DFT results

4H-SiC (space group P63mc), Cu on Si's site, 4H polytype, charge +1, spin 1, on the hexagonal site of Si, about C1 symmetry, nucleus: C with 3 Si at 1.88 to 1.90 Å and 1 Cu at 2.02 Å, 3.27 Å from the atom with the most spin; r2SCAN on HSE06 geometries (remark: in a test radical the isotropic part was over 25% off the all-electron value); isotropic ¹³C hyperfine coupling a: 10.9 MHz; axial ¹³C hyperfine coupling b (A∥ = a + 2b): 4.26 MHz
amorphous 1:1:2 indium-gallium-zinc oxide, Zn atom (neighbours O at 1.93, 1.98, 2.09 and 2.25 Å; nearest metal Zn at 2.87 Å; 1.9 Å from the defect) at an O vacancy (charge +1; the missing O was bonded to 1 In and 2 Zn; nearest metals Zn at 1.9 Å, In at 2.0 Å, Zn at 2.4 Å, Zn at 2.8 Å and In at 3.4 Å); LAK on r2SCAN geometries (remark: not checked against measurements; a learned potential made the glass; the isotropic part lacks core polarization; this form is never the stable one in HSE06); isotropic ⁶⁷Zn hyperfine coupling: 55.6 MHz; principal ⁶⁷Zn hyperfine value (smallest in size): 47.7 MHz; principal ⁶⁷Zn hyperfine value (middle in size): 52.4 MHz; principal ⁶⁷Zn hyperfine value (largest in size): 66.6 MHz